Calculated properties

HSE06@PBE run on B2PAs (P3m1), -2.4% biaxial strain in the (0001) plane finished: theoretical band gap E_g = 1.29 eV
HSE06 run on GeSb (R3m), on the lattice of SiSb finished: theoretical band gap E_g = 0.00 eV
SCAN0 run on BiGdSO2 (Cm) finished: theoretical band gap E_g = 3.21 eV
r2SCAN run on PdSn4 (Ccce), +1% biaxial strain in the (001) plane finished: theoretical band gap E_g = 0.00 eV
HSE06 run on SnZrSc6O2 (Cm) finished: theoretical band gap E_g = 0.00 eV
vdW-DF-C09 run on Na2H16SO12 (P-1) finished: theoretical band gap E_g = 5.33 eV
HSE03 run on Zn4Sc3 (I4/mmm) finished: theoretical band gap E_g = 0.00 eV
HSE06 run on Co2MoTi3Si3 (Amm2), +2% biaxial strain in the (001) plane, other dimensions held finished: theoretical band gap E_g = 0.00 eV
PBEsol run on RbHgTlCl6 (P312), on the lattice of CsHgTlCl6 finished: theoretical band gap E_g = 2.07 eV
LDA+SOC run on Li8AuCu (I41/a) finished: theoretical band gap E_g = 0.00 eV
MS2 run on Nb9Mo (P4/mmm) finished: theoretical band gap E_g = 0.00 eV
HSE06 run on SnGe5Se5Te (P2/m), at 3 GPa finished: theoretical band gap E_g = 0.00 eV
r2SCANh run on NbLi3S2Se2 (Cmm2), +1.6% biaxial strain in the (100) plane, other dimensions held finished: theoretical band gap E_g = 3.44 eV
PBEsol run on TiCrC (R3m) finished: theoretical band gap E_g = 0.00 eV
HSE06 run on Pd7Pt3Fe2 (C2/m), +5.4% shear strain between [010] and [100] finished: theoretical band gap E_g = 0.00 eV
PBE0 run on Al2GaScO6 (P-3m1), +3% uniaxial strain along [0001] finished: theoretical band gap E_g = 5.88 eV
HSE06 run on Al5Pt2Ir3 (P4/mmm), -2% biaxial strain in the (001) plane finished: theoretical band gap E_g = 0.00 eV
BEEF-vdW run on D022-Ni3Ti finished: theoretical band gap E_g = 0.00 eV
r2SCAN run on Sn3In3Ag4 (P3m1) finished: theoretical band gap E_g = 0.00 eV
mBEEF run on BiInNa2I6 (R3), -1% biaxial strain in the (0001) plane finished: theoretical band gap E_g = 1.89 eV
PBEsol run on Ni2Pd2TiHf2Sb4 (Pm), at 16 GPa finished: theoretical band gap E_g = 0.00 eV
GW (G0W0 from HSE06) run on C6H10Se6 (C2), at 6 GPa finished: theoretical band gap E_g = 2.35 eV
WC run on Li2Ge4O9 (Pca21) finished: theoretical band gap E_g = 2.97 eV
r2SCAN run on Sr2Ta2O7 (Cmc21), +1.5% uniaxial strain along [010], other dimensions held finished: theoretical band gap E_g = 3.40 eV; vs measured: unstrained Sr2Ta2O7 (Cmcm): band gap 4.5 eV
HLE17 run on MgZn4S3Se2 (R3m) finished: theoretical band gap E_g = 2.48 eV
optB86b-vdW run on Mo6C5 (C2/m) finished: theoretical band gap E_g = 0.00 eV
M11 run on PbSnMgTe3 (C2) finished: theoretical band gap E_g = 4.50 eV
r2SCAN run on LaGe4C4 (P-6m2) finished: theoretical band gap E_g = 0.00 eV
rVV10 run on C24H10F24N10Rh2 (P-1) finished: theoretical band gap E_g = 2.41 eV
HSE06 run on Au3TaTe4 (P-42m), -1% biaxial strain in the (001) plane finished: theoretical band gap E_g = 0.00 eV
HSE06 run on Au5AsS4 (P-1) finished: theoretical band gap E_g = 0.00 eV
HSE06 run on PbHg4Se4Te (Imm2) finished: theoretical band gap E_g = 0.48 eV